| formula | space group | system | functional | remark | result |
|---|---|---|---|---|---|
| Al | Fm$\bar{3}$m | fully relaxed (001)[110] shear deformation | DFT-PBEsol | the same calculation in r2SCAN missed its lab check; in r2SCAN an instability sets in before the peak | τ$_{ideal}$ (true shear stress, first peak) 5.34 GPa |
| hydrogen interstitial (H_i) in amorphous In-Zn oxide with In:Zn = 5:1 | - | hydrogen forming a hydroxyl on oxygen bound to Zn, In and Zn at 2.01, 2.08 and 2.30 Å, closest other O 1.56 Å from H, charge state -1 | DFT-r2SCAN | a learned potential made the glass; this method's wavenumbers just missed their lab check | harmonic vibrational frequency of the O-H stretch 2926 cm-1; R_O-H 1.000 Å; H Bader charge 0.62 e |
| the reaction CH3CH2C(O)CHCHCCH* + O* → CH3CHC(O)CHCHCCH* + OH* on Mo(110) | - | - | harmonic transition-state theory on r2SCAN+rVV10//rev-vdW-DF2 | the same calculation in rev-vdW-DF2 missed its lab check on barriers; the barrier may be too low, as DFT didn't follow the whole path | lg(k$_{f}$/s⁻¹) at 200 °C, site-normalised, unit coverages -3.4; lg(k$_{f}$/s⁻¹) at 300 °C, site-normalised, unit coverages -0.6; lg(k$_{f}$/s⁻¹) at 400 °C, site-normalised, unit coverages 1.5; base-10 logarithm of the per-site reverse rate constant in s⁻¹ at 300 °C and unit coverages 5.4 |
| gas-phase dissociative ionization e⁻ + SiCl2(OMe) → SiCl2 + OCH3⁺ (rearranged) + 2 e⁻ | - | - | B2GP-PLYP-D3(BJ)//ωB97X-D3(BJ) | not checked against measurements | 0 K thermochemical limit for the reaction 10.28 eV |